Computed values

Crystal & Space group & System & Method & Remark & Result \\
\hline
a bilayer of GaSe-type Ga2SSe (S-Ga-Ga-Se from the bottom) on SnS2 in AbC AccA stacking & - & sites lettered from the bottom, anions in capitals, strained to a common lattice & optB86b-vdW & not checked against measurements & VBM relative to the vacuum level above -5.971 eV; CBM vs. vacuum (top surface) -5.080 eV \\
amorphous InGaZnO4 of low density (4.75 g/cm³) & - & In atom (neighbours O at 2.11, 2.12, 2.15, 2.16 and 2.21 Å; nearest metal Ga at 3.00 Å; 5.48 Å from the defect) at an O vacancy holding one H (charge 0; as H on metal; the missing O was bonded to 2 In and 1 Zn; nearest metals In at 1.6 Å, Zn at 2.4 Å, In at 2.4 Å, Ga at 3.0 Å and In at 3.7 Å) & r2SCAN meta-GGA & a learned potential made the glass; it may ionize in a larger cell; this form is never the stable one in HSE06 & s-like net spin within the atom's PAW radius 0.006 electrons; atomic p spin population (PAW sphere) 0.003 electrons; d-orbital spin population in the atom's PAW sphere 0.001 electrons \\
ordered Mg$_{0.5}$Zn$_{0.5}$O & Pmc2$_1$ & C on the O site (CO), ordered alloy, substitution at a 2a site surrounded by 2 magnesium and 2 zinc atoms, on average 1.98 Å away & HSE06 hybrid DFT & a charge may not be stable; the host's gap may be too narrow & (+4/+3) transition level above the valence band 1.61 eV; (+4/+3) transition level below the conduction band 2.25 eV; (+3/+2) triple donor level above the valence band 1.75 eV; (+3/+2) triple donor level below the conduction band 2.12 eV \\
(CH$_3$)$_3$CN/Al$_3$Ta(110) (Al-terminated, Al precoverage 17.2 nm⁻²) & - & lateral cell area: 1.4 nm² & rev-vdW-DF2 & - & minimum bond length from adsorbed-species nitrogen to surface aluminum 1.93 Å; r(C–C) within the adsorbate 1.53 Å; carbon–nitrogen bond length in the adsorbate 1.51 Å \\
gaseous Hf(NMe2)(OH) & - & name: (dimethylamido)(hydroxo)hafnium & G0W0@ωB97X-D3(BJ)//ωB97X-D3(BJ) & not checked against measurements & E$_B$ of occupied level 1 (numbered from the HOMO, degenerate levels grouped) 6.3 eV; E$_B$ of occupied level 2 (numbered from the HOMO, degenerate levels grouped) 8.8 eV; E$_B$ of occupied level 3 (numbered from the HOMO, degenerate levels grouped) 11.5 eV; E$_B$ of occupied level 4 (numbered from the HOMO, degenerate levels grouped) 12.1 eV; E$_B$ of occupied level 5 (numbered from the HOMO, degenerate levels grouped) 13.4 eV; E$_B$ of occupied level 6 (numbered from the HOMO, degenerate levels grouped) 14.1 eV \\
HfC & Fm-3m & Si migration by the vacancy mechanism, on Hf's site, paired with a vacancy of Hf & r2SCAN meta-GGA & - & Q$_B$(Si, TS) from Bader charge analysis 2.80 e; μ(Si) at the transition state 0 μB; relaxation volume at the saddle point -0.4 Å^3; closest Si-C contact in the saddle-point configuration 1.85 Å \\
otherwise clean (110)-oriented InSb surface & - & reaction Cl* + H* → HCl(g) (recombinative desorption) at two bonded surface atoms (In-Cl and Sb-H), lateral cell area of 1.80 nm² & ωB97M-V//r2SCAN+rVV10 & r2SCAN+rVV10 missed its lab check on barriers & E$_{act}$ 1.47 eV; reverse activation barrier measured from the adsorbed final state 0.84 eV \\
Co(CO)$_3$(NO) on the Co/Si-terminated (100) surface of CoSi at an initial H coverage of 12.8 atoms nm⁻² & - & lateral cell area: 1.17 nm² & rev-vdW-DF2 & the layer rearranges into a higher form than its reference, and a lower one may exist; an adsorbed state may be short-lived; it may split as it lands & Bader net charge Q$_{ads}$ -1.83 e; work function change upon adsorption, ΔΦ 0.14 eV; maximum harmonic vibrational wavenumber of the adsorbate 2039 1/cm \\
a-In-Ga-O (cation ratio In:Ga = 1:2) & - & hydroxyl's O at interstitial H (charge +1) & LAK ΔSCF on r2SCAN geometries & a learned potential made the glass; some sites aren't minima in HSE06; some sites include a lasting rearrangement of the glass & O 1s ΔBE spread (1σ over 32 sites) 0.41 eV \\
amorphous SiO$_2$ slab bearing 4.1 OH per square nanometer of surface & - & band of the Si-O stretch of OH bonded to Si (mixed with the Si-O stretch of O bonded to Hf and Si; the higher in wavenumber of 2 such; one mode per cell) at the reacting site after the step O-H* + O-HfCl3* → (O)2HfCl2* + HCl (earlier: HfCl4 binds at O-H and loses Cl as HCl), A$_{cell}$ = 1.5 nm² & rev-vdW-DF2 & one small patch, and a learned potential made the glass; the product may have lower forms & avg. bond length (stretching bonds) 1.617 Å \\
Cu$_2$O(111) (clean surface) & - & surface Cu atom (bonded to 2 H and O, and to C of the adsorbate; 0.6 Å below the adsorbate-free surface's top heavy atom) beside reacted ZnEt2 (split into C2H5Zn (on Cu and O) and C2H5O (with O from the slab, with no bond to the surface)), surface coverage 0.81 nm⁻² & r2SCAN on r2SCAN+rVV10 geometries & another termination may be more stable; the surface is metastable, as it has a lower form; includes a rearrangement of the slab; other products may be lower & net Bader charge of the copper atom in the ground state 0.52 e; Bader charge of Cu with the core hole (hole charge included) 1.05 e \\
titanium disilicide & Cmcm & Li on the Si site (LiSi), most stable of the symmetry-inequivalent sites & RPBE on r2SCAN geometries & not checked against measurements & Li impurity formation energy, referenced to bulk Li and bulk Si 0.08 eV \\
reaction Ni(Me-amd)2* + O* → Ni(Me-amd)* + CH3NC(CH3)(O)NCH3* on Ni(111) & - & Me-amd: N,N'-dimethylacetamidinate & rev-vdW-DF2 & this method missed its lab check; only an estimate, as no saddle converged & activation energy E$_a$ (reference: reactants adsorbed separately) 2.71 eV \\
Sb_Ti-doped cubic SrTiO$_3$ (Pm-3m) at 12.5% Ti-site occupancy (2.1×10^21 cm^-3) & - & periodic charge-neutral doping, pristine r2SCAN lattice constants, SOC not included & LAK on r2SCAN geometries & the same calculation in HSE06 missed its lab check; forms that distort the whole host were lower & calculated band-gap change ΔE$_g$ for jellium electron doping of the pure host to the same carrier concentration 0.181 eV; optical effective mass m*$_{opt}$ of the dopant-free host with as many extra electrons and a uniform neutralizing background 0.824 m₀; unscreened plasma energy E$_p$ of the undoped host with an equal conduction-electron density on a uniform positive background 1.87 eV \\
a regular As-As bond with added O near the interface of Al2O3 on As-terminated GaAs(001) & - & 1.0 Å into the GaAs from interface 1, the upper As-terminated (001) face of GaAs against Al2O3 & HISS & one site in one model; the passivant doesn't stay bonded at the defect; the defect moves or rebonds away from this site; includes a wider rearrangement of the stack; not checked against measurements & dissociation energy for release of a free O atom, defect charge q = 0 in both initial and final states 4.76 eV; dissociation energy for release of a free O atom, defect charge q = -1 in both initial and final states 5.12 eV; binding energy relative to an isolated O atom (positive if bound) with the Fermi level at the valence band maximum of GaAs 4.76 eV; energy cost of removing the bound O as a free atom with E$_F$ at mid-gap of GaAs 4.76 eV \\
Cu(Me-amd)(g) + Cl(g) → Cu(CH$_3$NC(CH$_2$)NCH$_3$)(g) + HCl(g) & - & Me-amd: N,N'-dimethylacetamidinate & r2SCAN-D4//ωB97X-D3(BJ) & the same calculation in ωB97M-V missed its lab check on activation energies; the saddle lies below the separated products & activation enthalpy at 298 K relative to the separated reactants on the doublet surface -67.3 kJ mol⁻¹ \\